Computed values

| compound | space group | system | theory | remark | result | experimental value |
|---|---|---|---|---|---|---|
| RuAgCu2 | - | (11-20)-oriented film, thickness of about 8 Å, with substitution of the outermost Ag by Mg | HSE06 hybrid DFT | - | density of states within about 0.2 eV of the Fermi level 0.395 states/eV per atom; spin polarisation near the Fermi level -24.45 %; largest spin moment on one atom 1.390 μB | - |
| NiHfAs2 | - | (100)-oriented film, approximately 10 Å thick, indexed in the unit cell of the ordered structure | DFT-LDA | - | density of states within about 0.2 eV of the Fermi level 0.705 states/eV per atom | - |
| La2AuCu | - | (110)-oriented film, film thickness ~8 Å, plane indexed on the ordered lattice, Hg replacing the outermost Au atoms | mBEEF | - | density of states within about 0.2 eV of the Fermi level 0.812 states/eV per atom | - |
| La4AgZn2Al | R-3m | (10-10) surface, 4.6 Å film | mBEEF | - | density of states within about 0.2 eV of the Fermi level 1.170 states/eV per atom | - |
| Ca8RhAg2(100) | #12 | 8.7 Å thin film | r2SCAN meta-GGA | - | density of states within about 0.2 eV of the Fermi level 0.645 states/eV per atom | - |
| Fe5Si(010) | #65 | 11.8 Å thin film | N12 | - | density of states within about 0.2 eV of the Fermi level 0.969 states/eV per atom; spin polarisation near the Fermi level 5.08 %; largest spin moment on one atom 2.287 μB | - |
| FeCr2Se4 | #12 | - | DFT-LDA | - | density of states within about 0.2 eV of the Fermi level 0.717 states/eV per atom; spin polarisation near the Fermi level 33.98 %; largest spin moment on one atom 2.908 μB | ordered moment 3.4 μB (monoclinic, for Fe, neutron diffraction) |
| MnAgAl2 | P4/mmm | - | HSE06 hybrid DFT | - | density of states within about 0.2 eV of the Fermi level 0.221 states/eV per atom; spin polarisation near the Fermi level -13.68 %; largest spin moment on one atom 3.603 μB | - |
| Sr2Pd(100) | #140 | 3.7 Å thin film | r2SCAN meta-GGA | - | density of states within about 0.2 eV of the Fermi level 0.556 states/eV per atom | - |
| Hf2ZrRhAu2Al3(010) | #38 | 17.4 Å thin film | r2SCAN+SOC | - | density of states within about 0.2 eV of the Fermi level 0.483 states/eV per atom | - |
| alpha-CTa2 | - | - | rev-vdW-DF2 | - | density of states within about 0.2 eV of the Fermi level 0.238 states/eV per atom; mean Fermi velocity 4.612 10⁵ m/s | - |
| Co3PdNi6(010) | #11 | 5.2 Å thin film | DFT (PBEsol) | - | density of states within about 0.2 eV of the Fermi level 1.414 states/eV per atom; spin polarisation near the Fermi level -77.14 %; largest spin moment on one atom 1.951 μB | - |
| FeN4 | #2 | - | r2SCAN meta-GGA | - | density of states within about 0.2 eV of the Fermi level 0.141 states/eV per atom; largest spin moment on one atom 0.002 μB | - |
| IrRh2 | - | (001)-oriented film, thickness of about 11 Å, with substitution of the outermost Ir by Ni | HSE06 hybrid DFT | - | density of states within about 0.2 eV of the Fermi level 0.929 states/eV per atom | - |
| Ni3P(001) | #63 | 9.9 Å thin film | DFT-LDA | - | density of states within about 0.2 eV of the Fermi level 0.610 states/eV per atom | - |
| Ru2PtGa3 | - | (010)-oriented film, ~13 Å thick ({110} of the parent cubic lattice) | r2SCAN meta-GGA | doubtful | density of states within about 0.2 eV of the Fermi level 0.394 states/eV per atom | - |
| MgAg2Cu | I-4m2 | (100) surface, 9.8 Å film | DFT-LDA | - | density of states within about 0.2 eV of the Fermi level 0.359 states/eV per atom | - |
| La2Al2Se | - | (11-20)-oriented film, film thickness ~9 Å, plane indexed on the ordered lattice, Y replacing the outermost La atoms | DFT (PBEsol) | - | density of states within about 0.2 eV of the Fermi level 0.643 states/eV per atom | - |
| Sc2Pt2Ga | #71 | - | HISS+SOC | - | density of states within about 0.2 eV of the Fermi level 0.353 states/eV per atom | - |
| Hf2Co4Ga3(010) | #12 | 8.6 Å thin film | r2SCAN meta-GGA | - | density of states within about 0.2 eV of the Fermi level 0.523 states/eV per atom; spin polarisation near the Fermi level -4.85 %; largest spin moment on one atom 1.059 μB | - |
| Co2NiAl3(110) | #123 | 8.0 Å thin film | EV93 | - | density of states within about 0.2 eV of the Fermi level 0.617 states/eV per atom | - |
| CaMnIrGe2 | I-4m2 | - | DFT (PBEsol) | - | density of states within about 0.2 eV of the Fermi level 0.339 states/eV per atom; spin polarisation near the Fermi level -4.69 %; largest spin moment on one atom 2.644 μB | - |
| Pd6AuSb2(010) | #12 | 6.2 Å thin film | r2SCAN meta-GGA | - | density of states within about 0.2 eV of the Fermi level 0.502 states/eV per atom | - |
| Mg6RhBi2 | P-62m | - | HSE03 | doubtful | density of states within about 0.2 eV of the Fermi level 0.230 states/eV per atom | - |
| Ti4Ru | R-3m | - | vdW-DF-cx | - | density of states within about 0.2 eV of the Fermi level 1.044 states/eV per atom | - |
| Ba2Ag6In | P-3m1 | (10-10) surface, 10.9 Å film | mBEEF | - | density of states within about 0.2 eV of the Fermi level 0.379 states/eV per atom | - |
| MgIrGe(001) | #129 | 12.3 Å thin film | HSE03 | - | density of states within about 0.2 eV of the Fermi level 0.387 states/eV per atom | - |
| delafossite RhPdO2(10-10) | - | 4.4 Å thin film | DFT (PBEsol) | - | density of states within about 0.2 eV of the Fermi level 0.711 states/eV per atom | - |
| Ti3V2C5 | - | (010) film, about 8 Å thick, with Ta for the outermost Ti | BLYP | - | density of states within about 0.2 eV of the Fermi level 0.409 states/eV per atom | - |
| VRh3(0001) | #194 | 6.4 Å thin film | HSE06 hybrid DFT | - | density of states within about 0.2 eV of the Fermi level 0.667 states/eV per atom | - |
| Sc2SbBi(010) | #57 | 7.2 Å thin film | DFT (PBEsol) | - | density of states within about 0.2 eV of the Fermi level 0.200 states/eV per atom | - |
| MgSc2Zn | P4/mmm | (110) surface, 4.7 Å film | HISS | - | density of states within about 0.2 eV of the Fermi level 0.519 states/eV per atom | - |